cubic La7Zn (Fm-3m, no. 225)
functional: HSE06
remark: doubtful: it includes the strain energy of another functional's geometry
heat of formation: 0.00 eV per atom

rhombohedral SnBi2Te4 (R-3m, no. 166)
functional: r2SCAN+SOC
remark: doubtful: it includes the strain energy of another functional's geometry
heat of formation: -0.21 eV per atom
experimental value: formation enthalpy -170.5 kJ/mol, or -0.2524 eV/atom (298 K, EMF)

CsRb3I8 (Cm)
functional: PET-OMAD-S (machine-learned potential)
heat of formation: -1.18 eV per atom

orthorhombic Ba2Sb2O7 (Imma, no. 74)
functional: r2SCAN
heat of formation: -2.24 eV per atom

rhombohedral MgLa2SiO6 (R-3, no. 148)
functional: RPA@r2SCAN
heat of formation: -3.45 eV per atom

rhombohedral Sc4Ga3N7 (R3m, no. 160)
functional: LDA
remark: doubtful: it includes the strain energy of another functional's geometry
heat of formation: -1.50 eV per atom

tetragonal Rb2SnCl4Br2 (I4/mmm, no. 139)
functional: AM05
remark: doubtful: it includes the strain energy of another functional's geometry
heat of formation: -1.40 eV per atom

rhombohedral Lu2BiPO6 (R3m, no. 160)
functional: MACE-MPA-0+D3(BJ) (machine-learned potential)
heat of formation: -2.72 eV per atom

rhombohedral FeNi2Te3 (R-3c, no. 167)
functional: PBEsol
heat of formation: -0.15 eV per atom

tetragonal NbZn6Sn (P4/mmm, no. 123)
functional: r2SCAN+SOC
heat of formation: 0.05 eV per atom

Pt2CdCu (P4/mmm)
functional: MACE-MPA-0 (machine-learned potential)
heat of formation: -0.24 eV per atom

monoclinic K2PbZrTe4 (P2/m, no. 10)
functional: r2SCAN
heat of formation: -1.05 eV per atom

orthorhombic Sc4ZnCd3Sn4 (Imm2, no. 44)
functional: PET-MAD-S 1.6 (machine-learned potential)
heat of formation: -0.38 eV per atom

monoclinic ZnWSe4 (C2/c, no. 15)
functional: r2SCAN+rVV10
heat of formation: -0.26 eV per atom

monoclinic Y2ScAg3O6 (C2/m, no. 12)
functional: r2SCAN+D3(BJ)
remark: doubtful: it includes the strain energy of another functional's geometry
heat of formation: -2.50 eV per atom

monoclinic HgSn2ZnS4 (C2/m, no. 12)
functional: SevenNet-l3i5 (machine-learned potential)
heat of formation: -0.33 eV per atom

hexagonal CuSnAs (P6_3mc, no. 186)
functional: LDA
heat of formation: 0.06 eV per atom

MgLa2N2 (I4/mmm)
functional: SOGGA
heat of formation: -1.09 eV per atom

cubic Co4Al5Si3 (P-43m, no. 215)
functional: r2SCAN
heat of formation: -0.32 eV per atom

tetragonal Cs2PtH4 (I4/mmm, no. 139)
functional: LDA
heat of formation: -0.50 eV per atom

TaPt6Al (P4/mmm)
functional: LDA
heat of formation: -0.75 eV per atom

orthorhombic MgZn2SSe2 (Cmc2_1, no. 36)
functional: PET-MAD-S 1.6 (machine-learned potential)
heat of formation: -1.12 eV per atom

tetragonal YOsGe3 (I4mm, no. 107)
functional: r2SCAN
heat of formation: -0.44 eV per atom

monoclinic ZrAg2In (P2/m, no. 10)
functional: LDA
remark: doubtful: it includes the strain energy of another functional's geometry
heat of formation: -0.13 eV per atom